Computed values

[PET-OMAD-S (machine-learned potential)] LiAg3Cl4 [I-42m]: stiffness matrix element C44 = 3.67 GPa, Hill-averaged Poisson ratio = 0.453, longitudinal sound speed in the polycrystalline material = 3.012 km s⁻¹, v_t (polycrystal) = 0.883 km s⁻¹, Debye temperature (elastic) = 103.9 K
[MEAM (force field)] MnFe2Co9 [P4/mmm]: stiffness matrix element C44 = 125.6 GPa, Hill-averaged Poisson ratio = 0.335